Calculated properties

| Crystal | Space group | Case | Method | Remark | Result |
|---|---|---|---|---|---|
| alpha-RuI3 | R-3 | free-standing 2D crystal, 5 layers | r²SCAN+rVV10 | - | average nearest-neighbor distance 2.665 Å; height difference Δz between the highest and lowest atoms 27.97 Å; avg. interlayer spacing 6.231 Å |
| tetragonal RuZn4 | I4/m | Cd on the Zn site, 1 in 20 | BEEF-vdW | doubtful: it includes the strain energy of another functional's geometry | energy of substitution 0.63 eV |